Simulation summary

clean RuAl(110) surface, surface Ru atom (bonded to 6 Al and 4 Ru, and to O of the adsorbate; 0.1 Å above the adsorbate-free surface's top heavy atom) beside reacted MoO2Cl2 (split into Cl2MoO (on Al and Ru) and O (on Al and Ru)), at a coverage of 1.00/nm² by PBEsol ΔSCF on r2SCAN+rVV10 geometries (remark: its lab check passed, but had no case like this; its calibration, in a metal, may not carry over; other products may be lower) -> Ru 3d5/2 binding energy (referenced to the Fermi level, calibrated to one measured line) 278.73 eV
Ru single atom + V_S(top) + V_S(bottom), same column, in free-standing 1H-MoS$_{2}$ monolayer by RPBE on r2SCAN+rVV10 geometries (remark: the same calculation in r2SCAN+rVV10 missed its lab check) -> E$_{bind}$ at the most favourable binding site, free-atom reference, positive when bound 3.85 eV, penetration transition-state energy vs. free atom -0.98 eV, energy at the global minimum site vs. adatom on the pristine sheet -1.59 eV, energy at the through-sheet saddle point with respect to an adatom on the defect-free sheet 1.28 eV
Si$_{0.75}$Ge$_{0.25}$(110)/SiO$_{2}$ interface with Si$_{0.75}$Ge$_{0.25}$ pseudomorphically strained to Si, Si dangling bond (backed by three Si, a centre of the Pb family) with added F near the interface, in the Si$_{0.75}$Ge$_{0.25}$, 1.0 Å away from interface 1 by r²SCAN (remark: one site in one model; shallow levels aren't counted; a lower structure may be missing) -> lowest-energy charge state over the entire Si$_{0.75}$Ge$_{0.25}$ bandgap 0.00 e
OsAl in the amorphous state, structure obtained by quenching the liquid by GGA-PBEsol (remark: a learned potential made the glass) -> separation of the closest pair of Al atoms 2.46 Å, smallest distance between aluminum and osmium atoms 2.37 Å, separation of the closest pair of Os atoms 2.36 Å
HfCl4 adsorbed on Ge(110), with one H on each top Ge atom, coverage 0.74 per nm², intact by r2SCAN+rVV10 -> deformation energy of the surface 0.01 eV, adsorbate strain energy (distortion/interaction analysis) 0.04 eV, interaction energy between the deformed adsorbate and the deformed surface -0.44 eV, adsorption energy contribution from nonlocal vdW correlation -0.29 eV, zero-point energy change upon adsorption (ΔZPE) 0.01 eV, harmonic wavenumber of the highest-frequency adsorbate mode 394 cm⁻¹
Ta$_{3}$Ni$_{2}$Si (tantalum nickel silicide) (space group Fd$\bar{3}$m), geometry optimized at the r²SCAN level by LAK + Boltzmann transport with a constant relaxation time (remark: the same calculation in r2SCAN missed its lab check on Hall coefficients for a constant mean free path; the mean Hall coefficient's sign depends on the scattering that is assumed) -> ordinary R$_{H}$ (295 K, B → 0) 2.67 ×10⁻¹⁰ m³/C
baddeleyite (ZrO$_{2}$), Fe atom occupying a Zr lattice site ($\mathrm{Fe_{Zr}}$), net charge +2, spin quantum number 3, approx. C1 local symmetry by r2SCAN on HSE06 geometries -> integrated spin density summed over all Fe sites 3.42 electrons, integrated spin density summed over all O sites 2.61 electrons, integrated spin density summed over all Zr sites -0.03 electrons
amorphous In-Ga-Zn oxide (In:Ga:Zn = 2:1:2), O atom (bonded to 1 In and 3 Zn; 3.52 Å from the defect) at interstitial H (charge -1; as a hydroxyl; nearest metals Zn at 2.4 Å, In at 2.5 Å, Zn at 2.7 Å, Zn at 2.7 Å and In at 2.9 Å) by r²SCAN (remark: not checked against measurements; a learned potential made the glass; metals trap two of the electrons, and in HSE06 such forms are almost never as stable as charge +1; includes a lasting rearrangement of the glass; without the cell's charged background, about 0.2 eV higher per unit of positive charge; with the core hole its sign may differ) -> initial-state ΔBE(O 1s) vs. the O mean in the defect-free film 0.81 eV, O 1s binding energy shift without final-state effects, relative to the same atom in the absence of the defect 0.42 eV
pseudomorphic Pd film on Pt(100) by GGA-PBEsol (remark: the same calculation in r2SCAN+rVV10 missed its lab check on wetting) -> energy per atom to add ML 1, referenced to strain-free bulk metal (negative if wetting) -0.20 eV, formation energy per atom of monolayer 2 relative to the unstrained bulk metal 0.00 eV, formation energy per atom of monolayer 3 relative to the unstrained bulk metal 0.01 eV, difference in surface energy between the 1 ML-covered and clean substrate, film atoms referenced to the bulk metal -0.42 J m⁻², energy released per atom on forming the first monolayer from free gas-phase atoms (positive if exothermic) 4.64 eV, first-monolayer subsurface energy relative to the surface overlayer, per atom (negative if burial is favoured) 0.13 eV
3C-SiC (space group F-43m) doped with 1.8×10²¹ cm⁻³ Bi occupying 3.7% of the Si sites, regularly spaced neutral dopants, constrained to the pristine r2SCAN cell, no SO coupling by r²SCAN (remark: not checked against measurements) -> Fermi energy E$_{F}$ above the conduction-band minimum (CBM) 0.693 eV
amorphous In-Ga-Zn-O (In:Ga:Zn = 5:1:3), In atom (bonded to 6 O at 2.16 to 2.28 Å), melt-quench model no. 1, without defects by r²SCAN (remark: such values missed their lab check, which had only other elements; a learned potential made the glass) -> C_Q(¹¹⁵In) -144 MHz, asymmetry parameter η of the electric field gradient tensor 0.23
Ir (space group Fm$\bar{3}$m), pair of substitutional aluminum (replacing iridium) and interstitial carbon atoms, 3.40 Å pair in a 108-site cell, 3 host atoms common to both first shells, C–Ir coordination number 6 by PBEsol on rescaled r2SCAN geometries (remark: not checked against measurements; the interaction reaches far, so further shells and periodic images may matter) -> binding energy (positive for attraction) 0.170 eV
a-InGaZnO$_{4}$ cooled at a rate of 3 × 10¹² K/s, In atom (bonded to 5 O; 3.34 Å from the defect) at interstitial H (charge -1; as H on metal; nearest metals Ga at 1.7 Å, Zn at 1.8 Å, Ga at 2.5 Å, In at 2.9 Å and In at 3.2 Å) by HSE06 on r2SCAN geometries (remark: such values missed their lab check, which had only other elements; a learned potential made the glass; usually not the lowest form at this charge) -> C_Q(¹¹⁵In) 357 MHz
amorphous Si$_{3}$N$_{4}$ film surface with NH$_{2}$ and NH site densities of 4.3 and 4.3 nm⁻², respectively, tetrakis(dimethylamido)hafnium adsorbed, slab cell with a surface area of 1.16 nm² by r2SCAN+rVV10 (remark: not checked against measurements; one patch of a glass that a learned potential made; the adsorbed molecule has a nearly broken bond; the slab has a lower form) -> E$_{ads}$ of the molecule (negative = bound) -1.25 eV
Ge on W's site in free-standing monolayer 2H-WSe2 by HSE06 (remark: a lower bound, as the guest's own compounds aren't counted; not checked against measurements) -> defect formation energy in the neutral charge state, W-rich limit, bulk diamond-cubic Ge as the Ge reservoir 4.61 eV, defect formation energy in the neutral charge state, Se-rich limit, bulk diamond-cubic Ge as the Ge reservoir 2.67 eV
pristine TiN(100), ordered monolayer of the thiol C2H6S (R-SH → RS* + ½ H2, R = ethyl), 4.48 molecules/nm², 2 per cell by BEEF-vdW on rev-vdW-DF2 geometries (remark: this kind of calculation missed its lab check; such changes were mostly too negative) -> work function change upon coating 1.05 eV
Hf in place of one Ta atom 0.8 Å below the Si-terminated TaSi2(10-12) surface by RPBE on rescaled rev-vdW-DF2 geometries (remark: the same calculation in rev-vdW-DF2 missed its lab check on pure metals) -> substitution energy of Hf for Ta relative to bulk Hf and bulk Ta -0.19 eV, energy of the impurity at this site relative to the same kind of site 4.2 Å deep (negative means more stable here) -0.26 eV
C (space group Fd$\bar{3}$m), substitutional O dopant ($\mathrm{O_{C}}$), charge state +1, 1 unpaired electron by HSE06 (remark: from a small supercell, whose images affect the defect strongly) -> O–C interatomic distance (3 closest C neighbours) 1.52 Å, O–C bond-stretching force constant (3 nearest C neighbours) 3.9 eV/Å², distance between O and its 4th closest C neighbour 2.08 Å, O–C stretching force constant for the 4th nearest C atom 5.9 eV/Å²
MoH/Mo(111) adsorption system by rev-vdW-DF2 -> shortest bond from adsorbate Mo to surface Mo 2.42 Å, d$_{min}$(H–Mo), adsorbate H to surface Mo 1.92 Å, length of the Mo–H bond in the adsorbed state 1.89 Å
bare Si0.5Ge0.5(100), with buckled dimers (p(2×2)), recoil ejection of Si from the surface, kick 25° from the outward normal at a random open azimuth to the Si atom, which has 3 Si-Ge bonds to the surface and lies 0.88 Å below the highest atom, 1.22 nm² cell at 0 K by r2SCAN molecular dynamics (remark: not checked against measurements) -> estimated final outward KE of ejected Si following a recoil of 6.818 eV 0.23 eV, estimated final outward KE of ejected Si following a recoil of 9.511 eV 2.62 eV
polar orthorhombic (Pca21) ZrO2 with Pb on 6.25% of the cation sites and compensating vacancies on 3.12% of the O sites, stress-free, one quasi-random Zr30Pb2O62 cell, uniform polarization reversal with oxygen crossing the cation planes, through Pbcm by HSE06 on r2SCAN+rVV10 geometries (remark: not checked against measurements) -> barrier height for polarization switching 144.9 meV per formula unit
C-type Y$_{2}$O$_{3}$, Cl atom occupying an O lattice site ($\mathrm{Cl_{O}}$), chemical potentials referenced to the elemental phases by rev-vdW-DF2 with HSE06 band edges (remark: not checked against measurements) -> formation energy with the Fermi level at midgap 2.61 eV, lowest-formation-energy charge state at midgap 1 e
oxidation of the Si–Ge bond in SiGe (modeled by the cluster Si(GeH$_{3}$)(OH)$_{2}$-GeH$_{3}$) by H$_{2}$O$_{2}$ combined with HCl in aqueous solution, 3 more explicit waters, c(etchant) = 1 mol/L, etchant preassembled, oxidation in multiple steps by ωB97M-V/C-PCM//B3LYP-D4 (remark: this method missed its lab check; ωB97M-V's barriers for Ge and SiGe are far above those from measured etch rates) -> activation free energy at 25 °C (largest rise from the reactants or any earlier minimum) 95.1 kJ mol⁻¹, log10 of the Eyring rate constant per bond (s⁻¹) at 25 °C and 1 M preassociated etchant -3.9
hydroxylated monoclinic HfO2(-111), with 2.3 terminal OH and 2.3 bridging OH per nm², F atom (bonded to C; one of 5 alike) of intact adsorbed hexafluoroacetylacetone (enol), coverage 0.76 per nm² by PBEsol ΔSCF on r2SCAN+rVV10 geometries (remark: its lab check passed, but had no case like this; at best metastable, as a reacted form is lower; a bond of the surface opens) -> BE(F 1s) relative to E$_{vac}$ of the surface prior to adsorption (single-line experimental calibration) 693.47 eV